Q: What does AMSET without the carriers' screening of phonons (r2SCAN's bands fitted to HSE06's, with spin-orbit coupling) give for Al2Se3 (Cc)?
A: The mobility of holes at 600 K by AMSET is 3 cm²/(V s), the peak power factor with holes at 600 K by AMSET is 4.5 μW/(cm K²), the Seebeck coefficient with 10¹⁹ holes per cm³ at 600 K by AMSET is 488 μV/K, the peak figure of merit with holes at 600 K for an assumed lattice is 0.23, the mobility of holes at 600 K by AMSET along the second-best axis is 1 cm²/(V s) and the rate at which polar phonons scatter holes in the pure crystal at 600 K is 373.4 per ps.

Task: estimate the PBEsol result for Pr3SbTe2 (Immm) (wavelength: 633, thickness: 10).
Answer: redness a* less yellowness b* 1.8

Task: estimate the r²SCAN result for YOs2SiC (Cmcm).
Answer: density 11.16 g/cm³, energy above competing phases -27 meV/atom, cohesive energy 7.12 eV/atom and states at Fermi level 0.41 per eV per atom

Task: estimate the r²SCAN result for a (31-1)-oriented surface of Fe3Pd4 (C2/m).
Answer: surface energy 1.65 J/m2

Q: What does r²SCAN give for the (114) surface of CaZr2Ir2 (I4/mmm)?
A: The work function is 3.33 eV.

Task: estimate the r²SCAN result for HfTiW4 (F-43m).
Answer: formation energy -0.06 eV/atom

Task: estimate the r²SCAN result for Y5Al2O2 (Imma).
Answer: resistivity at 300 K of a square wire 8 nm wide in r2SCAN, with any correction for spin-orbit coupling 105.3 μΩ cm, Drude lifetime of the electrons at 300 K in r2SCAN, with any correction for spin-orbit coupling 9.7 fs, phonon-limited resistivity at 77 K by Ziman's formula 23.76 μΩ cm, plasma energy in r2SCAN, with any correction for spin-orbit coupling 2.01 eV, rise of the phonon-limited resistivity with temperature at 300 K in r2SCAN, with any correction for spin-orbit coupling 0.357 % per K and ratio of the highest to the lowest resistivity by direction in r2SCAN, with any correction for spin-orbit coupling 2.23

Q: What does r2SCAN, harmonic give for Nb4SnC2 (Cmcm) (element: Nb)?
A: The lowest optical phonon at Γ (negative if imaginary) by r2SCAN is 43 cm⁻¹, the highest phonon at Γ without the LO shift by r2SCAN is 594 cm⁻¹, the lowest phonon among the waves that double the cell (negative if imaginary) by r2SCAN is 34 cm⁻¹, the most imaginary phonon (negative, or 0 if there is none) by r2SCAN is 0 cm⁻¹, the top of the phonon spectrum by r2SCAN is 597 cm⁻¹ and the mean phonon frequency by r2SCAN is 281 cm⁻¹.

Q: What does strained cells' levels (r2SCAN, without spin-orbit coupling) give for CdInAlTe4 (I-4)?
A: The electrons' deformation potential is 1.1 eV.

Task: estimate the r2SCAN+rVV10 result for RbLa2Ag3Te8 (P4mm).
Answer: net magnetic moment 0.00 μB/atom

Task: estimate the r²SCAN result for BaFe4Sb12 (Im-3).
Answer: net magnetic moment 0.00 μB/atom

Q: What does PBEsol give for La7Ni3 (P63mc)?
A: The phonon-limited resistivity at 300 K along the best direction is 217.54 μΩ cm, the ratio of the highest to the lowest resistivity by direction is 1.50, the phonon-limited resistivity at 77 K by Ziman's formula is 63.13 μΩ cm, the rise of the phonon-limited resistivity with temperature at 300 K is 0.340 % per K, the Drude lifetime of the electrons at 300 K is 4.9 fs and the plasma energy in PBEsol is 1.89 eV.

Task: estimate the r2SCAN with the coupling to phonons result for Dy4GaS2 (Cmcm).
Answer: Sommerfeld coefficient γ in r2SCAN, with any correction for spin-orbit coupling 13.81 mJ/(mol K²)

Task: estimate the r2SCAN, from the Fermi surface result for Sc5BS4 (I4/m).
Answer: mean plasma frequency 4.11 eV

Task: estimate the r2SCAN, for the best-conducting or the mean polarisation result for Fe3Co7 (P4/mmm) (remark: above a zero of ε1 at 2.07 eV that is too damped to count).
Answer: energy of the lowest plasmon for the best-conducting or the mean polarisation 15.71 eV

Q: What does r2SCAN+rVV10 give for a (411)-oriented surface of HfPt8 (I4/mmm)?
A: The surface energy is 2.41 J/m2.

Task: estimate the optB86b-vdW result for BaBiSe2F (P4/nmm).
Answer: net magnetic moment 0.00 μB/atom

Q: What does Boltzmann equation in r2SCAN give for Al2SiSe (I-42d)?
A: The share of the lattice thermal conductivity that is tunnelling between modes at 300 K by the Boltzmann equation in r2SCAN is 0.79 %, the ratio of the best direction's lattice thermal conductivity to the worst's at 300 K by the Boltzmann equation in r2SCAN is 1.06, the lattice thermal conductivity in its worst direction at 300 K by the Boltzmann equation in r2SCAN is 17.34 W/(m K), the mean width of the phonons, as a share of their frequency, at 300 K by the Boltzmann equation in r2SCAN is 0.77 % and the mean lattice thermal conductivity at 300 K by the Boltzmann equation in r2SCAN is 18.05 W/(m K).

Task: estimate the r²SCAN result for B2 ScMg (Pm-3m).
Answer: density 2.47 g/cm³, energy above competing phases -4 meV/atom, cohesive energy 2.91 eV/atom and states at Fermi level 1.15 per eV per atom

Q: What does r²SCAN give for a (101)-oriented surface of HfWSi (Pnma)?
A: The surface energy is 2.56 J/m2.

Q: What does r²SCAN give for K2SiN2 (Ibam)?
A: The lattice thermal conductivity in its best direction at 300 K by the Boltzmann equation in r2SCAN is 18.28 W/(m K).

Q: What does r2SCAN+rVV10 give for Y2In (P6_3/mmc)?
A: The shear modulus is 31 GPa and the Young's modulus is 79 GPa.

Q: What does HSE06 give for Sr4SeS3 (C2/m)?
A: The theoretical band gap is 3.27 eV.

Task: estimate the BSE on r2SCAN result for zircon ScVO4.
Answer: linear dichroism of the O K edge 1.44 Mb and depth of the O K edge's first peak under the conduction band by the Bethe-Salpeter equation 1.7 eV